Calculated properties

| Formula | Space group | System | Theory | Remark | Substitution energy E$_{sub}$ [eV] |
|---|---|---|---|---|---|
| HfNb$_{2}$Al$_{2}$ | P4/mbm, #127 | silicon-on-aluminum substitution, 1 of 12 replaced | hybrid DFT (HSE06) | - | -1.4 |
| Ta4W3 | R-3m | V substituting for Ta (next to 5 Ta and 3 W), 1 in 16 | DFT (r2SCAN) | - | 0.0 |
| zeta-Cu$_{10}$Sn$_{3}$ | P6$_{3}$/m, #176 | indium-on-tin substitution, 1 of 6 replaced | hybrid DFT (HSE06) | doubtful: it includes the strain energy of another functional's geometry | -0.2 |
| Y$_{2}$Cu$_{4}$GaAl$_{3}$ | C222, #21 | zinc-on-aluminum substitution (4-fold site), 1 of 9 replaced | MACE-MPA-0 (machine-learned potential) | - | 0.5 |